First-principles data

r²SCAN run on Ni2CoRuSi8 (space group Cm, #8) finished: average DOS within approximately ±0.4 eV of the Fermi level = 0.262 states/eV per atom
PBE run on CoLi6Cl8 (space group Fm-3m, #225) (remark: doubtful) finished: average DOS within approximately ±0.4 eV of the Fermi level = 0.260 states/eV per atom, spin polarisation near the Fermi level = -96.67 %